Simulation summary

formula & case & functional & metastable E(0/-1) - E_VBM [eV] & metastable E(-1/-2) - E_VBM [eV] & metastable E(-2/-3) - E_VBM [eV] \\
\hline
ferroelectric orthorhombic HfO2 & strontium-fluorine pair (Sr_Hf–F_O) & r²SCAN & 0.19 & 5.06 & 4.79 \\